First-principles data

When InGa4AlP6 in Cm, no. 8 is calculated with GGA-PBEsol, the m_h* (harmonic average over directions) is 0.280 m_e.
When diamond (C) (-1% isotropic strain within the (001) plane) is calculated with r²SCAN, the m_h* (harmonic average over directions) is 0.318 m_e, the elastic strain energy is 4.328 meV atom⁻¹ and the average in-plane normal stress (+ tensile, − compressive) is -12.53 GPa. Measurements on unstrained C (diamond, Fd-3m) find a hole mass of 1.1 m_e (300 K).
When LiAgF4 in P21/c, no. 14 (under uniaxial strain of +4.5% in the [100] direction) is calculated with GGA-PBEsol (remark: doubtful), the m_h* (harmonic average over directions) is 4.958 m_e.
When ScInO3 in Cm is calculated with GGA-PBEsol, the m_h* (harmonic average over directions) is 2.977 m_e.
When chalcopyrite AgAlTe2 (+2.25% (001) biaxial strain, out-of-plane dimension fixed) is calculated with SCAN, the m_h* (harmonic average over directions) is 0.284 m_e.
We ran GGA-PBEsol on ScIn3O6 in R3, no. 146 (remark: doubtful) and found that its m_h* (harmonic average over directions) is 1.938 m_e.
We ran GLLB-SC on orthorhombic MgGeN2 (under uniaxial strain of +2% in the [010] direction) and found that its m_h* (harmonic average over directions) is 0.687 m_e.
We ran GGA-PBE on CdSn2O3 in C2/m (+2.4% uniaxial strain along [010]) and found that its m_h* (harmonic average over directions) is 1.930 m_e, its elastic strain energy is 4.173 meV atom⁻¹ and its σ (uniaxial, tension positive) is 2.952 GPa.
We ran rev-vdW-DF2 on AlGaN2 in P3m1, no. 156 and found that its m_h* (harmonic average over directions) is 0.650 m_e.
We ran GGA-PBE on HfMoO5 in Pm, no. 6 (under uniaxial strain of -3% in the [100] direction) and found that its m_h* (harmonic average over directions) is 2.176 m_e, its elastic strain energy is 5.419 meV atom⁻¹ and its σ (uniaxial, tension positive) is -4.074 GPa.
When HfSnO4 in P2/c (-3.6% biaxial strain in the (010) plane) is calculated with GGA-PBE (remark: doubtful), the m_h* (harmonic average over directions) is 3.106 m_e.
We ran r²SCAN on a 2D slab of Ga4TeSeS2 and found that its m_h* (harmonic average over directions) is 0.214 m_e.
We ran GGA-PBEsol on Ti5Pt5Ge3Si2 in R3m (-1.2% biaxial strain in the (0001) plane) and found that its m_h* (harmonic average over directions) is 0.700 m_e, its elastic strain energy is 5.095 meV atom⁻¹ and its average in-plane normal stress (+ tensile, − compressive) is -3.921 GPa.
When InScAsCl in R3m, no. 160 (in the unit cell of InGaAsCl) is calculated with rev-vdW-DF2 (remark: doubtful), the m_h* (harmonic average over directions) is 2.372 m_e.
When K2TaVO6 in Amm2, no. 38 (-2.25% isotropic strain within the (001) plane) is calculated with GGA-PBEsol (remark: doubtful), the m_h* (harmonic average over directions) is 1.439 m_e and the elastic strain energy is 12.81 meV atom⁻¹.
We ran DFT-LDA on SrCa2F6 in I4/mmm (remark: doubtful) and found that its m_h* (harmonic average over directions) is 1.918 m_e.
We ran GGA-PBEsol on Ga7Te10 in R32, no. 155 and found that its m_h* (harmonic average over directions) is 1.534 m_e.
We ran DFT-LDA on Bi2S3 in Pnma (-1% uniaxial strain along [010]) and found that its m_h* (harmonic average over directions) is 1.464 m_e.
When a 2D slab of TiPt2S2Se4 (uniaxial strain of -2% parallel to the shortest primitive vector) is calculated with GFN1-xTB (tight binding), the m_h* (harmonic average over directions) is 0.652 m_e, the elastic strain energy is 1.928 meV atom⁻¹ and the 2D uniaxial stress σ (positive in tension) is -0.831 N/m.
We ran GGA-PBE on Cd5Se4Te in I-4m2, no. 119 and found that its m_h* (harmonic average over directions) is 0.147 m_e.
When Mo2SSe3 in Pmn21, no. 31 (-2.4% isotropic strain within the (001) plane) is calculated with optB88-vdW, the m_h* (harmonic average over directions) is 1.060 m_e.
We ran GGA-PBEsol on NaBiZr2O6 in P4/mmm, no. 123 (in the unit cell of NaBiTi2O6) (remark: doubtful) and found that its m_h* (harmonic average over directions) is 0.649 m_e.
We ran r²SCAN on Ge4N4OS in Cm, no. 8 and found that its m_h* (harmonic average over directions) is 2.101 m_e.
When Al4PAs3 in Amm2, no. 38 is calculated with GGA-PBEsol, the m_h* (harmonic average over directions) is 0.256 m_e, the shear modulus (VRH average) is 40.97 GPa and the Young's modulus (Voigt–Reuss–Hill average) is 104.2 GPa.
When ZnSnO2 in P4mm, no. 99 is calculated with DFT-LDA, the m_h* (harmonic average over directions) is 1.353 m_e.
When W2SSeTe2 in P3m1, no. 156 (-3% isotropic strain within the (0001) plane) is calculated with r²SCAN+D3(BJ), the m_h* (harmonic average over directions) is 1.199 m_e, the elastic strain energy is 28.12 meV atom⁻¹ and the average in-plane normal stress (+ tensile, − compressive) is -7.072 GPa.
We ran DFT-LDA on GaAl4P5 in Imm2 (-1% uniaxial strain along [010]) and found that its m_h* (harmonic average over directions) is 0.308 m_e.
When BaSnP2O8 in C2/m (-3% uniaxial strain along [010]) is calculated with GGA-PBE (remark: doubtful), the m_h* (harmonic average over directions) is 2.099 m_e.
When TiSi7C8 in P3m1 is calculated with GLLB-SC, the m_h* (harmonic average over directions) is 0.831 m_e.
When GeSi5N8 in Pm (-1.2% biaxial strain in the (010) plane) is calculated with GGA-PBEsol, the m_h* (harmonic average over directions) is 1.027 m_e and the average in-plane normal stress (+ tensile, − compressive) is -6.353 GPa.
When La2HfN2S2 in P-6m2, no. 187 is calculated with GGA-PBE (remark: doubtful: the gap is so narrow that the bands may be inverted), the m_h* (harmonic average over directions) is 0.186 m_e.
When Sc3GaAlN5 in I4mm, no. 107 (+0.75% isotropic strain within the (001) plane) is calculated with r²SCAN, the m_h* (harmonic average over directions) is 0.344 m_e, the elastic strain energy is 1.386 meV atom⁻¹ and the average in-plane normal stress (+ tensile, − compressive) is 3.021 GPa.